With DFT-r2SCAN, we obtain for orthorhombic La2IrO6 [P2_12_12_1, No. 19] a formation enthalpy of -2.49 eV atom⁻¹.